We ran HSEsol on Ga_Al in hexagonal cesium tetrafluoroaluminate (1 out of 6) and found that its calculated widest gap near the Fermi level is 8.814 eV and its calculated gap between filled and empty levels is 8.814 eV.
When the (101) surface plane of Hf₅MoRu₄ [P4/mmm] (12.6 Å thick film) is calculated with BEEF-vdW, the work function is 3.93 eV.
When the (100) surface plane of BaAuAgGe₂ [I-4m2] (9.1 Å thick film) is calculated with PBEsol, the density of states within about 0.2 eV of the Fermi level is 0.458 states/eV per atom.
When Lu_Ti in ramsdellite-type titania (1 out of 8) is calculated with LDA (remark: doubtful: it includes the strain energy of another functional's geometry), the substitution energy is 2.09 eV.
When Pt_Ni (8-fold site) in Ti₃Ni₄ [R-3] (1 out of 16) is calculated with r²SCAN, the density of states within about 0.4 eV of the Fermi level is 0.788 states/eV per atom.
When InGaAl₄SbAs₅ [Cm] is calculated with PBEsol, the electron effective mass is 0.06 electron masses.
When Cl substituting for Te (next to 2 Hg and 2 Zn) in Hg2Zn2SeTe3 [P-4m2] (1 in 12) is calculated with vdW-DF3-opt1 (remark: doubtful: it includes the strain energy of another functional's geometry), the substitution energy is -0.26 eV.
We ran HSE06+D3(BJ) on a free-standing 2D crystal of NbWS₂Se₂ [C2/m] (1L) (remark: doubtful: it includes the strain energy of another functional's geometry) and found that its formation energy is -0.78 eV per atom.
When the (100) surface of Zr2Ag3 [P4/nmm] (3.5 Å film) is calculated with PBEsol, the density of states within about 0.2 eV of the Fermi level is 0.981 states/eV per atom.
We ran MS-B86bl on the (100) surface plane of PdPtGe [P4/nmm] (7.7 Å thick film) (remark: doubtful: it includes the strain energy of another functional's geometry) and found that its surface energy is 1.35 J/m².
We ran HSEsol on Ti₆GaC [R-3] and found that its density of states within about 0.4 eV of the Fermi level is 0.572 states/eV per atom.
We ran r²SCAN on In₃Se₄ [P-43m] and found that its density of states within about 0.4 eV of the Fermi level is 0.327 states/eV per atom, its shear modulus (Hill average) is 2.97 GPa, its Young's modulus (Hill average) is 8.61 GPa, its elastic constant C11 is 30.24 GPa, its elastic constant C12 is 27.14 GPa and its elastic constant C44 is 4.58 GPa.
When In3GaV4O16 [C2] is calculated with B1WC, the calculated band gap is 3.02 eV.
We ran PET-MAD-S 1.6 (machine-learned potential) on In_Ga (5-fold site) in Fr₂Ga₃ [Fmmm] (1 out of 18) and found that its substitution energy is -0.04 eV.
When a neutral O vacancy (site 2 of 2) in KNa2PO3S [Cm] (32-atom cell, from the pure elements) is calculated with MACE-MPA-0 (machine-learned potential), the formation energy is 4.83 eV.
When V_Ni[0] (next to 4 Ge and 8 Ni) in TiNi₆Ge [P4/mmm] (32-site supercell, all Δμ = 0 relative to the elemental phases) is calculated with HSE06 (remark: doubtful: it includes the strain energy of another functional's geometry), the formation energy is 1.18 eV.
When V_N[0] (next to 4 Al) in AlBN₂ [P-4m2] (32-atom host supercell) is calculated with DD-r2SCANH (remark: doubtful), the calculated widest gap near the Fermi level is 2.141 eV.
We ran PET-OMAD-S+D3(BJ) (machine-learned potential) on a free-standing 2D crystal of HfSe₂ (hafnium diselenide) [R-3m] (1L) and found that its cleavage energy is 0.64 J/m².
We ran MACE-MPA-0 (machine-learned potential) on a neutral Al-on-Sb antisite in In3AlP3Sb [Pm] (32-atom cell, from the pure elements) and found that its formation energy is 1.12 eV.
We ran PBEsol on Cu_In[0] in ScCu₉In₂ [C2/m] (36-site supercell, all Δμ = 0 relative to the elemental phases) and found that its formation energy is 0.62 eV.
We ran PBEsol on the (11-20) surface plane of Hf₃VAl₂C₂ [P3m1] (7.9 Å thick film) and found that its magnetic moment is 0.07 μB per atom.
When a film with its surfaces parallel to the (110) planes of Zr₃RhN (about 9 Å thick, orientation given in the ordered crystal's axes, with tin in place of the outermost zirconium) is calculated with PBEsol, the mean distance to the nearest neighbour is 2.314 Å, the height between the outermost atoms is 8.398 Å and the distance from a replaced site to the nearest atom of the rest of the film is 2.368 Å.
When V_Sc[0] (3-fold site) in Sc₃GeN₂ [P6₃/mmc] (36-atom host supercell) is calculated with MS-B86bl, the density of states within about 0.4 eV of the Fermi level is 0.202 states/eV per atom.
When Ag_Sc[0] (8-fold site) in Sc₄PdAg₃ [P4/mmm] (32-atom host supercell) is calculated with MS-B86bl, the density of states within about 0.4 eV of the Fermi level is 0.748 states/eV per atom.
When the (110) surface plane of Ir₂PdGa₃ [P4/mmm] (10.3 Å thick film) is calculated with PBEsol, the surface energy is 1.57 J/m².
When Si_C (site 1 of 2) in Hf₄C₃O [Cmmm] (1 out of 12) is calculated with HSE06, the density of states within about 0.4 eV of the Fermi level is 0.190 states/eV per atom.
When Y₂In₃ [Fdd2] is calculated with r²SCAN, the lattice constant a is 10.81 Å, the lattice constant b is 15.55 Å and the lattice constant c is 6.226 Å.
We ran r²SCAN on the (110) surface plane of Sc₂NiAg [P4/mmm] (9.0 Å thick film) and found that its mean distance to the nearest neighbour is 2.621 Å, its distance between the film's outermost nuclei is 6.939 Å and its shortest distance between two atoms is 2.504 Å.
When N substituting for O (site 4 of 4) in SrPbHf2O6 [Amm2] (1 in 18) is calculated with optB88-vdW, the net spin moment of the cell is 1 μB and the largest spin moment on one atom is 0.478 μB.
When NaLiO₂ [Cm] is calculated with SevenNet-0+D3(BJ) (machine-learned potential), the volume is 10.4 Å³ per atom.
When a neutral Se vacancy in a sheet of AgSeO3 (20-atom cell) is calculated with TM, the density of states within about 0.4 eV of the Fermi level is 0.440 states/eV per atom.
When V_Sn[0] in AgGa₆Sn [P4/mmm] (32-site supercell, all Δμ = 0 relative to the elemental phases) is calculated with PET-MAD-S 1.6 (machine-learned potential), the formation energy is -0.25 eV.